We ran r2SCAN+rVV10 on Sr2SnGeTe4(10-1) (P2/m) (top layer SrGeTe2, then Te, from the bulk band edges) and found that its electron affinity is 3.0 eV. We ran r2SCAN+rVV10 on the (010) surface of In2(C2O4)(SeO3)2·4H2O (P-1) (ending in H over O, from the bulk band edges) and found that its electron affinity is 2.9 eV. When CaAg2ZrF8(100) (I-4) (top layer F, then F and 2 F, from the bulk band edges) is calculated with HSE06 hybrid DFT, the electron affinity is 3.0 eV. We ran r2SCAN meta-GGA on La3AgSiS7(10-11) (P6_3) (top layer S (out of LaS), then half a layer of S, La and SiS, from the bulk band edges) and found that its electron affinity is 4.2 eV. We ran r2SCAN+U+rVV10 on In2CrTiF8(1-11) (P-1) (top layer half a layer of In2F2, then F, F, F, CrTi, F, F, F and In2F2, from the bulk band edges) and found that its electron affinity is 3.3 eV. When CaLaPS(10-17) (R3m) (top layer half a layer of Ca, then P, from the bulk band edges) is calculated with HSE06 hybrid DFT, the electron affinity is 2.7 eV. When NH4Sn(SO4)F(100) (P2_1/c) (top layer F (out of HSF), then Sn, H, O, NHO2, HS (out of HSF) and H, from the bulk band edges) is calculated with HSE06 hybrid DFT, the electron affinity is 1.4 eV. We ran r2SCAN+rVV10 on Ba4TeSe2S(013) (Imma) (top layer half a layer of Ba, then Se3S, from the bulk band edges) and found that its electron affinity is 1.7 eV. We ran HSE06 hybrid DFT on the (110) surface of half-Heusler VRuSb (F-43m) (ending in VRuSb over VRuSb, from the bulk band edges) and found that its electron affinity is 3.5 eV. We ran r2SCAN+rVV10 on scandium oxyiodide(100) (C2/m) (top layer I, then I and 2 Sc, from the bulk band edges) and found that its electron affinity is 3.7 eV. When calcium zirconium oxide(01-12) (R-3) (top layer O, then O and Ca, from the bulk band edges) is calculated with HSE06 hybrid DFT, the electron affinity is 0.0 eV. When pyrochlore bismuth platinate(100) (top layer half a layer of Bi2Pt2, then O, from the bulk band edges) is calculated with r2SCAN meta-GGA, the electron affinity is 3.5 eV. We ran r2SCAN meta-GGA on CaCu3O4(110) (Pm-3n) (top layer half a layer of CuO2, then Cu, from the bulk band edges) and found that its electron affinity is 5.5 eV. We ran HSE06 hybrid DFT on Zn2Ge3O8(210) (P4_332) (top layer O (out of 4 O), then O, half a layer of Zn, Ge2O3, 3 O (out of 4 O) and 2 Zn, from the bulk band edges) and found that its electron affinity is 4.4 eV. We ran r2SCAN meta-GGA on BiCu2O4(110) (I4_1/a) (top layer half a layer of Bi, then O, from the bulk band edges) and found that its electron affinity is 5.0 eV. When CuAlTeS(11-1) (Cc) (top layer Cu, then S and Cu, from the bulk band edges) is calculated with HSE06 hybrid DFT, the electron affinity is 3.2 eV. We ran r2SCAN meta-GGA on the (110) surface of Y3GaS6 (Cmc21) (ending in S over Y, from the bulk band edges) and found that its electron affinity is 3.5 eV. When the (11-2) surface of Cu2CdSiSe3S (Cm) (ending in Se over Si, from the bulk band edges) is calculated with r2SCAN meta-GGA, the electron affinity is 4.3 eV. We ran r2SCAN meta-GGA on the (010) surface of Ge5Si11 (P1) (ending in Ge over Ge, Si and Si, from the bulk band edges) and found that its electron affinity is 4.0 eV. When the (10-11) surface of Sr3MgPtO6 (R-3c) (ending in Sr over O, from the bulk band edges) is calculated with r2SCAN meta-GGA, the electron affinity is 0.8 eV. When CsAgBr2(021) (Cmcm) (top layer Cs, then Br, from the bulk band edges) is calculated with HSE06 hybrid DFT, the electron affinity is 2.6 eV. We ran HSE06 hybrid DFT on Sr3Mg2Cu2P4(0001) (P-3m1) (top layer Mg, then P, from the bulk band edges) and found that its electron affinity is 1.9 eV. When Cs2TaCl6(110) (Fm-3m) (top layer 2 Cl, then Cs2TaCl2, from the bulk band edges) is calculated with HSE06 hybrid DFT, the electron affinity is 3.7 eV. We ran r2SCAN meta-GGA on EuCuTeF(101) (P4/nmm) (top layer Te, then CuF, from the bulk band edges) and found that its electron affinity is 2.8 eV. We ran HSE06 hybrid DFT on SbS2(001) (C2/m) (top layer Sb, then S, from the bulk band edges) and found that its electron affinity is 3.7 eV. We ran r2SCAN meta-GGA on the (10-1) surface of Ba3NF3 (P21/m) (ending in F over F and Ba, from the bulk band edges) and found that its electron affinity is 1.1 eV. We ran r2SCAN meta-GGA on the (111) surface of Er2Si2O7 (C2/m) (ending in O over ErO, from the bulk band edges) (remark: 4f levels left out) and found that its electron affinity is 1.3 eV. We ran r2SCAN+U on the (010) surface of KCrF3 (C2/m) (ending in half a plane of K over F, from the bulk band edges) and found that its electron affinity is 0.7 eV. We ran HSE06 hybrid DFT on the (010) surface of BaAu2GeSe4 (I222) (ending in 2 Se over BaAu2Ge, from the bulk band edges) and found that its electron affinity is 4.3 eV. When BaGa2O(BO3)2(01-12) (R32) (top layer O (out of OB), then B (out of OB) and O, from the bulk band edges) is calculated with HSE06 hybrid DFT, the electron affinity is 3.1 eV. When V2Fe3Ge2(10-11) (R3m) (top layer V, then Fe, Ge, Fe, V and Fe, from the bulk band edges) is calculated with r2SCAN meta-GGA, the electron affinity is 3.5 eV. When C10H8N14Zn(010) (P-1) (top layer N (out of 3 N), then N (out of HN2), half a layer of H, HN (out of HN2), 2 N (out of 3 N) and H, from the bulk band edges) is calculated with r2SCAN+rVV10, the electron affinity is 2.9 eV.